{"formula": "Cu2MgSe3SiTe", "sg": "Cm", "xc": "r2SCAN", "lowest zone-center optical phonon frequency (negative if imaginary) [cm⁻¹]": 56.90}
{"formula": "AgCuGa", "sg": "P-6m2", "xc": "HSE06", "lowest zone-center optical phonon frequency (negative if imaginary) [cm⁻¹]": 30.32}
{"formula": "TaNb2Cu6In3", "sg": "Cmmm", "xc": "PET-OMAD-S (machine-learned potential)", "lowest zone-center optical phonon frequency (negative if imaginary) [cm⁻¹]": 62.36}
{"formula": "S3SbY4", "sg": "I4/mmm", "xc": "HSE06", "lowest zone-center optical phonon frequency (negative if imaginary) [cm⁻¹]": 64.64}
{"formula": "Br4Cs3Fr", "sg": "Cmmm", "xc": "PBEsol+D4+SOC", "lowest zone-center optical phonon frequency (negative if imaginary) [cm⁻¹]": 20.90}
{"formula": "Hg3SSe2", "sg": "P3m1", "xc": "MACE-MPA-0 (machine-learned potential)", "lowest zone-center optical phonon frequency (negative if imaginary) [cm⁻¹]": 15.57}
{"formula": "AgBr5Sr2", "sg": "C2/c", "xc": "r2SCAN", "lowest zone-center optical phonon frequency (negative if imaginary) [cm⁻¹]": 31.11, "direction-averaged optical dielectric constant": 3.608, "directionally averaged long-wavelength refractive index": 1.899}
{"formula": "As2Nb", "sg": "C2/m", "case": "(001)-plane biaxial strain: +1.5%", "xc": "PBEsol", "lowest zone-center optical phonon frequency (negative if imaginary) [cm⁻¹]": 130.3}
{"formula": "Mg5O2Te3", "sg": "I-4m2", "xc": "MACE-MPA-0 (machine-learned potential)", "lowest zone-center optical phonon frequency (negative if imaginary) [cm⁻¹]": 10.13}
{"formula": "ordered Rb0.25K0.75NaS", "sg": "I4mm", "xc": "PBEsol", "lowest zone-center optical phonon frequency (negative if imaginary) [cm⁻¹]": 69.02, "direction-averaged optical dielectric constant": 3.618, "directionally averaged long-wavelength refractive index": 1.902, "double refraction (ne − no)": 0.006}
{"formula": "ordered Sc0.4In0.4Al0.2N", "sg": "R3m", "xc": "PET-OMat-S (machine-learned potential)", "lowest zone-center optical phonon frequency (negative if imaginary) [cm⁻¹]": 79.14}
{"formula": "AgBaPdSr", "sg": "Amm2", "xc": "PBEsol", "lowest zone-center optical phonon frequency (negative if imaginary) [cm⁻¹]": 64.17, "electron-phonon coupling strength λ": 0.192, "electron mean free path at 300 K [nm]": 12.34}